First-principles data

Q: What does HSE06+D3 give for AgGa2SbTe2 in Cmc21?
A: The calculated E_g^dir is 0.77 eV, the density is 6.01 g/cc and the ΔE vs. competing phases is 28 meV atom⁻¹.